Calculated properties

Ca3Ir4Ge4 (I-43m)
functional: DFT (PBEsol)
mass density: 9.08 g/cc
electronic density of states at the Fermi level N(E_F): 0.64 per eV per atom

Sr6GeO8 (Fm-3m, cubic)
functional: DFT (r2SCAN)
shear modulus of elasticity: 59 GPa
Young's modulus: 146 GPa

Sr3Ir (R-3, rhombohedral)
functional: r2SCAN+rVV10
E_form: -0.07 eV per atom

(1 1 0)-oriented MnCo10B3 surface (Fm-3m, cubic)
functional: DFT (r2SCAN)
surface energy per unit area: 2.51 J/m2

(10-12)-oriented HfBe2 surface (P6/mmm, hexagonal)
functional: DFT (r2SCAN)
surface energy per unit area: 2.46 J/m2

HfNbGaC (P63mc, hexagonal), compare: mixture
functional: BEEF-vdW
BEEF-vdW formation energy: -0.640 eV per atom
BEEF-vdW ensemble standard deviation of the formation energy: 0.131 eV per atom
spread of ΔE = E − E(competing-phase mixture): 22 meV per atom
share of ensemble functionals that energetically favor it over the mixture of competing phases: 76 %

Ca3Pt2Al (Fd-3m, cubic)
functional: DFT (r2SCAN)
K_0: 69 GPa

Ag2HgSnSe3S (Cm, monoclinic)
functional: HSE06+D3
atomic volume: 26.0 Å³/atom